Al(N(CH<sub>3</sub>)<sub>2</sub>)2(Me-AMD) adsorbed on the Al/Ir-terminated IrAl(110) surface (Me-amd: N,N'-dimethylacetamidinate) was studied in rev-vdW-DF2, where its minimum bond length from adsorbed-species aluminum to surface iridium equals 2.44 Å, its nearest-neighbor distance from adsorbate Al to surface Al equals 2.79 Å, its minimum bond length from adsorbed-species nitrogen to surface aluminum equals 2.02 Å, its largest Al-N bond length inside the adsorbate equals 1.97 Å, its largest C-N bond length inside the adsorbate equals 1.48 Å and its intra-adsorbate C–C bond length equals 1.51 Å. Within rev-vdW-DF2, AlH<sub>2</sub>Cl adsorbed on the Ir(111) surface (remark: a bond is so stretched that an adsorbate may be little more than its pieces) is found to have a minimum bond length from adsorbed-species aluminum to surface iridium of 2.45 Å, a minimum bond length from adsorbed-species hydrogen to surface iridium of 1.62 Å and an Al–Cl bond length in the adsorbate of 2.09 Å.